First-principles data

crystal & space group & case & functional & remark & result \\
\hline
ZrTiN$_{2}$ (10$\bar{1}$0) & R$\bar{3}$m, No. 166 & 3.6 Å thick film & DFT-PBEsol & - & WF 3.2 eV \\
In$_{3}$GaSe$_{2}$S$_{2}$ & P3m1, No. 156 & germanium at the indium position (Ge$_\text{In}$) (next to 1 Ga and 3 S), 8.33% Ge-doped & PBE+D3(BJ) & doubtful: the moment doesn't fit the electron count, so bands are partly filled on this k-mesh & calculated width of the largest electronic gap close to E$_{F}$ 0.208 eV; calculated electronic gap between occupied and empty levels 0.000 eV \\